DFT results

free-standing (111) slab of polar orthorhombic (Pca21) Hf$_{0.5}$Zr$_{0.5}$O$_{2}$ with 2 cation layers, polar c axis, layer-by-layer Hf/Zr ordering, OH⁻ and H⁺ adsorbed on the positive and negative faces respectively, each at 1 per 45 Å²; r²SCAN+rVV10 (remark: not checked against measurements; sensitive to the arrangement of H; the k-mesh can miss a band edge); χ (bulk CBM, P⁺ surface) 2.42 eV; bulk-based EA of the negatively polarized surface 2.02 eV
wurtzite Al0.67Sc0.33N with Be on 18.8% of the cation sites and compensating vacancies on 6.25% of the N sites, stress-free, one quasi-random Al23Sc16Be9N45 cell; PBEsol; longitudinal acoustic velocity along c (open circuit) 8.06 km s⁻¹
gaseous ScH2, name: scandium dihydride; ωB97M-V without VV10//ωB97X-D3(BJ); μ$_{tot}$ 3.46 D
non-crystalline InGaZnO$_{4}$, O atom (neighbours Ga at 1.79 Å (which has 4 O), Zn at 1.98 Å (3 O), In at 2.11 Å (6 O); 3.61 Å from the defect) at an O vacancy holding one H (charge -1; as H on metal; the missing O was bonded to 1 In, 1 Ga and 2 Zn; nearest metals Ga at 2.0 Å, In at 2.1 Å, Zn at 2.3 Å, Zn at 2.4 Å and In at 3.6 Å); HSE06 ΔSCF on r²SCAN geometries (remark: not checked against measurements; a learned potential made the glass; it may ionize in a larger cell; metals trap two of the electrons, and in HSE06 such forms are almost never as stable as charge +1; without the cell's charged background, about 0.2 eV higher per unit of positive charge); ΔE$_{B}$(O 1s) with respect to the pristine-film O average -0.82 eV
one extra H2O molecule (intact or dissociated into two OH groups) in amorphous In-Ga-Zn-O (In:Ga:Zn = 1:3:2), at a site beside a void where it rests at charge 0 as two hydroxyls, with O bonded to Ga at 1.94 Å, In at 2.32 Å, and O bonded to Ga at 1.89 Å, In at 2.17 Å; HISS (remark: a learned potential made the glass; not checked against measurements, and a related check on crystals missed; one site in one model); dissociation energy ΔE$_{diss}$ (intact molecule → two hydroxyls) -0.25 eV
a-HfO$_{2}$ slab with 6.7 surface OH per nm², reaction O-H* + HfI4 → O-HfI3* + HI at a full inhibitor layer of (dimethylamino)trimethylsilane (bound by SiMe3(NMe2) + H* → SiC3H9* + C2H7N; 2.5 per nm²), less one molecule per cell,, surface cell area 1.19 nm², p = 10 Pa; transition-state theory on r²SCAN+rVV10 (remark: not checked against measurements; a higher saddle may lie on the way; a lower path may exist; from a constrained structure, not a true saddle; one patch of a glass that a learned potential made; the rate leaves out the wait in a deeper state, so may be far too fast; the top may be a constrained point on the way into the layer; with estimated vibrations); log₁₀ of the net reaction rate per surface site (s⁻¹) at 150 °C, side reactions ignored 2.8; log₁₀ of the net reaction rate per surface site (s⁻¹) at 250 °C, side reactions ignored 2.3; log₁₀ of the net reaction rate per surface site (s⁻¹) at 350 °C, side reactions ignored 1.7
bare Ru(0001) slab, reaction MoO2Cl2 → MoO2Cl* + Cl* at a full inhibitor layer of pyridine (bound by pyridine → pyridine*; 2.5 per nm²), surface cell area 1.57 nm², p = 10 Pa; transition-state theory on optB88-vdW//r²SCAN+rVV10 (remark: not checked against measurements; a lower path may exist; from a constrained structure, not a true saddle; the inhibitors move aside, over an unknown barrier; the top may be a constrained point on the way into the layer; with estimated vibrations); Arrhenius E$_{a}$ of the reaction from the adsorbed state at 400 °C 1.40 eV; log k (base 10, k in s⁻¹) for the surface reaction from the adsorbed state at 400 °C 2.7; log10 of the reverse rate constant in s⁻¹ at 400 °C -3.6; log10 of the fraction of impinging molecules that react at 400 °C -1.2
W (Im-3m), Ir on W's site at the 1/2⟨111⟩ screw dislocation, Burgers vector 1/2⟨111⟩, line along ⟨111⟩, one defect per 8.2 Å of line; RPBE on PBEsol geometries (remark: the same calculation in r2SCAN missed its lab check); defect–dislocation binding energy, positive for attraction 1.05 eV
the aqueous cleavage of the Si-O bond of Si(OSiH3)2(OH)-OSiH3 (a cluster model of SiO2) by water, 3 further explicit waters, in pure water, associative path; DLPNO-CCSD(T)/CBS//B3LYP-D4 plus ωB97M-V/SMD solvation (remark: this method missed its lab check; the change with temperature is unreliable); log10 of the Eyring rate constant per bond (s⁻¹) in pure water at 80 °C -2.7; log10 of the Eyring rate constant per bond (s⁻¹) in pure water at 160 °C -1.7
reaction Mo(CH2CHCH2)Cp(CO)2* → MoCp(CO)2* + CH2CHCH2* on Mo(110) precovered with 11.4 H per nm², simulation cell of 1.75 nm² in the surface plane; optB88-vdW//rev-vdW-DF2 (remark: the same calculation in rev-vdW-DF2 missed its lab check on clean surfaces' barriers; an adsorbed state may be short-lived; the path may rise further; only an estimate, as no saddle converged); activation energy (E$_{a}$) relative to the adsorbed reactant state 0.25 eV
substitutional O at a lattice site 0.7 Å below the stepped Rh(211) surface, O displaced from the lattice site after relaxation; r²SCAN+rVV10 on rescaled rev-vdW-DF2 geometries (remark: the same calculation in rev-vdW-DF2 missed its lab check on pure metals; the slab may have a lower magnetic state; metastable, as the impurity lies lower away from the site); ΔE for host + H$_{2}$O(g) → host with O replacing one Rh + H$_{2}$(g) + Rh(s) 1.82 eV; solute segregation energy (zero at the corresponding site 4.5 Å deep, negative where this site is more stable) -1.81 eV
SiH$_{2}$OH* → SiHOH* + H* on the Si-terminated tetragonal WSi$_{2}$(112) surface; harmonic transition-state theory on optB88-vdW//rev-vdW-DF2 (remark: the same calculation in rev-vdW-DF2 missed its lab check on barriers); log10 of the forward rate coefficient in s⁻¹ at 200 °C 6.9; log10 of the forward rate coefficient in s⁻¹ at 300 °C 8.0; log10 of the forward rate coefficient in s⁻¹ at 400 °C 8.8; log10(k$_{rev}$/s⁻¹) at 300 °C, per site at unit coverages 4.9
unsupported (110) thin film of fluorite-structured CeO$_{2}$ (Fm-3m) with 8 cation layers, with 4 adsorbed H$_{2}$O per face in a 42 Å² surface unit cell; PBEsol on r²SCAN+rVV10 geometries (remark: not checked against measurements; sensitive to the arrangement of H); magnitude of the vacuum-level offset between the two faces 0.00 eV
bare Cu(111), bis(ethylcyclopentadienyl)ruthenium adsorbed on a full inhibitor layer of aniline (bound by aniline → C6H6N* + ½ H2; 5.4 per nm²), less one molecule per cell,, 1.48 nm² cell; r²SCAN+rVV10; shortest H–C distance between the molecule and an inhibitor (H in the molecule, C in the inhibitor) 2.58 Å; vertical position of the precursor's Ru atom relative to the topmost non-hydrogen atom of the unperturbed layer, positive above 3.2 Å; net Bader charge of the adsorbed molecule 0.01 e
In-Ga-Zn oxide (amorphous, 1:1:2 metal atomic ratio), O atom (bonded to 1 Ga and 2 Zn; to 1 In, 1 Ga and 2 Zn without the defect; 2.88 Å from the defect) at an O vacancy holding one H (charge -1; as H on metal; the missing O was bonded to 2 In and 2 Zn; nearest metals In at 1.7 Å, Zn at 1.9 Å, Zn at 2.0 Å, Zn at 2.6 Å and Zn at 3.3 Å); LAK on r²SCAN geometries (remark: such values missed their lab check; a learned potential made the glass; it may ionize in a larger cell; metals trap two of the electrons, and in HSE06 such forms are almost never as stable as charge +1; includes a lasting rearrangement of the glass); nuclear quadrupole coupling constant C_Q of ¹⁷O -3.67 MHz
amorphous In-Ga-Zn oxide (In:Ga:Zn = 3:2:1), O atom (bonded to 1 In, 1 Ga and 1 Zn; 2.81 Å from the defect) at interstitial H (charge -1; as H on metal; nearest metals In at 1.9 Å, In at 1.9 Å, Zn at 2.7 Å, In at 3.2 Å and In at 3.3 Å); HSE06 on r²SCAN geometries (remark: such values missed their lab check; a learned potential made the glass; usually not the lowest form at this charge); nuclear quadrupole coupling constant C_Q of ¹⁷O 4.64 MHz
cubic yttrium oxide (No. 206), Ta$_{\mathrm{i}}$ center; HSE06 (remark: a lower state may be missing; this method missed its lab check); highest thermodynamically stable charge state 5 e; lowest stable defect charge state -1 e
clean Cu$_{2}$O(111) surface, ordered monolayer of the thiol C11H22S (R-SH → RS* + H*, R = undec-10-enyl, H* on a surface anion), 4.84 molecules/nm², 3 per cell; optB88-vdW on rev-vdW-DF2 geometries (remark: not checked against measurements; a non-stoichiometric surface may be more stable; the molecules pull a cation off the surface, and may etch it); average reaction energy per adsorbate (uncoated surface and gas as reference, negative = favourable) -2.81 eV
gas-phase dissociative electron attachment e⁻ + SiMe(NH2)2 → SiMe(NH2) + NH2⁻; r²SCAN-D4//ωB97X-D3(BJ) (remark: not checked against measurements); thermochemical threshold E$_{th}$(0 K) 2.38 eV
gaseous Mg(NH2)(NEtMe), name: amido(ethylmethylamido)magnesium; ωB97M-V//ωB97X-D3(BJ) (remark: not checked against measurements); first vertical ionization energy 7.39 eV; IE_ad 7.13 eV; adiabatic electron affinity 0.11 eV; vertical detachment energy (VDE) of the anion 0.71 eV
Al in place of Hf paired with a vacancy of O at the 180° domain wall on (100) in polar orthorhombic (Pca21) HfO2, with the tetragonal pattern reversed and the polar layers in register, charge +1, defect at (0, 0, 0) and (0.25, -0.25, 0.25) of the non-polar parent's cell, 3-fold O site, one defect per 51 Å² of wall, wall moving with oxygen crossing the cation plane; r²SCAN on r²SCAN+rVV10 geometries (remark: not checked against measurements; the defect changes its form as the wall passes; a layer can be half reversed, so the wall's places are only nominal; the wall slides freely from some places; uncorrected for its images' field, which can attract the wall); overall barrier to wall passage through the defect, lower-barrier direction 1.197 eV; E$_{a}$ for domain-wall motion past the defect (overall, hard direction) 1.405 eV
isolated H$_{2}$S molecule on unsupported graphene with a V$_{6}$ pore (one hexagon removed) lined by 6 O atoms in place of C, at the bottom of the physisorption potential well; r²SCAN+rVV10; largest sheet-atom displacement 0.02 Å; total magnetization 0.00 Bohr magnetons
α-aluminum fluoride, O$_{\mathrm{i}}$ center; r2SCAN; Bader charge on O for defect charge state q = +1 -0.13 e; Bader charge on O for defect charge state q = 0 -0.70 e; Bader charge on O for defect charge state q = -1 -1.21 e
alpha-alumina (No. 167), Si$_{\mathrm{Al}}$–V$_{\mathrm{O}}$ pair, net charge +1 e; r2SCAN; mean Bader charge per atom for 3 O atoms lying 2.9 Å from the defect center -1.67 e; Bader partial charge q on one oxygen atom lying 3.0 Å from the defect center -1.68 e; Bader partial charge q on one oxygen atom lying 3.2 Å from the defect center -1.70 e; Bader partial charge q on one aluminum atom lying 3.2 Å from the defect center 2.51 e; Bader partial charge q on one oxygen atom lying 3.4 Å from the defect center -1.70 e